Simulation summary

rev-vdW-DF2 gives an adsorbed iridium cluster of 5 atoms on clean monoclinic WO3(001) (lowest-energy structure found, unreacted with the surface) (remark: the same calculation in r2SCAN+rVV10 missed its lab check) an energy per atom relative to the bulk metal of 2.33 eV, a mean adsorption energy per atom relative to free atoms (positive = exothermic) of 5.38 eV and a fragmentation energy into adsorbed clusters of 3 and 2 atoms of 3.86 eV.

r2SCAN+rVV10 predicts that a 5-atom Pd nanocluster on a single-layer 1T-HfS2 nanosheet (lowest-energy structure found, unreacted with the surface) (remark: this method missed its lab check; this method wrongly makes the bulk metal magnetic) has an energy per atom relative to the bulk metal of 0.99 eV.

rev-vdW-DF2 predicts that a cluster of 2 rhenium atoms on a silanized, (101)-oriented α-cristobalite SiO2 substrate with 2.4 trimethylsilyloxy and 2.4 OH groups per square nanometre (lowest-energy structure found, unreacted with the surface) (remark: the same calculation in r2SCAN+rVV10 missed its lab check; may include a change of the surface itself; an atom lies within the surface; rests on an intact structure that is metastable against reacting with the surface) has an energy per atom relative to the bulk metal of 5.46 eV and a mean adsorption energy per atom relative to free atoms (positive = exothermic) of 2.62 eV.

PBEsol gives an adsorbed iridium cluster of 4 atoms on clean monoclinic ZrO2(-111) (lowest-energy structure found, unreacted with the surface) (remark: the same calculation in r2SCAN+rVV10 missed its lab check) an energy per atom relative to the bulk metal of 2.67 eV and a mean adsorption energy per atom relative to free atoms (positive = exothermic) of 5.70 eV.

PBEsol gives a 3-atom W cluster on Si(100)-(2×1), with one Cl on each dimer atom (lowest form found, including any reaction with the surface) (remark: the same calculation in r2SCAN+rVV10 missed its lab check; it reacts with the surface, and a lower structure may well be missing) an energy per atom relative to the bulk metal of 1.94 eV and a mean adsorption energy per atom relative to free atoms (positive = exothermic) of 7.20 eV.

r2SCAN+rVV10 predicts that an adsorbed niobium cluster of 6 atoms on clean monoclinic HfO2(-111) (lowest-energy structure found, unreacted with the surface) (remark: this method missed its lab check) has an energy per atom relative to the bulk metal of 1.84 eV, a mean adsorption energy per atom relative to free atoms (positive = exothermic) of 4.92 eV, a fragmentation energy into adsorbed clusters of 4 and 2 atoms of 2.64 eV and a fragmentation energy into adsorbed clusters of 3 and 3 atoms of 2.42 eV.

rev-vdW-DF2 predicts that a 3-atom Nb cluster on monolayer MoTe2 (lowest form found, unreacted with the surface) (remark: the same calculation in r2SCAN+rVV10 missed its lab check; the program warned about an electronic state) has an energy per atom relative to the bulk metal of 3.09 eV and a mean adsorption energy per atom relative to free atoms (positive = exothermic) of 4.26 eV.

RPBE predicts that a 5-atom Pd cluster on TiN(111), with a full layer of F in the places of the next N (lowest form found, unreacted with the surface) (remark: the same calculation in r2SCAN+rVV10 missed its lab check; rests on an intact structure that is metastable against reacting with the surface; this method wrongly makes the bulk metal magnetic; an idealized termination) has an energy per atom relative to the bulk metal of 1.58 eV.

RPBE predicts that a 4-atom Al cluster on bare C54-TiSi2(001) (lowest form found, unreacted with the surface) (remark: the same calculation in r2SCAN+rVV10 missed its lab check; the thin slab distorts; the surface is metastable, as it has a lower form) has an energy per atom relative to the bulk metal of 0.02 eV, a mean adsorption energy per atom relative to free atoms (positive = exothermic) of 3.14 eV and a fragmentation energy into adsorbed clusters of 2 and 2 atoms of 0.30 eV.

r2SCAN+rVV10 gives platinum cluster (n = 3) on a bare InP(110) substrate (most stable structure found, including reactions with the surface) (remark: this method missed its lab check; may include a change of the surface itself; an atom lies within the surface; it reacts with the surface, and a lower structure may well be missing) an energy per atom relative to the bulk metal of -0.10 eV and a mean adsorption energy per atom relative to free atoms (positive = exothermic) of 6.21 eV.

rev-vdW-DF2 gives a 2-atom Pd cluster on a free monolayer of MoS2, with one top S in 16 missing (lowest form found, unreacted with the surface) (remark: the same calculation in r2SCAN+rVV10 missed its lab check; the flat form isn't level) an energy per atom relative to the bulk metal of 0.72 eV and a mean adsorption energy per atom relative to free atoms (positive = exothermic) of 3.31 eV.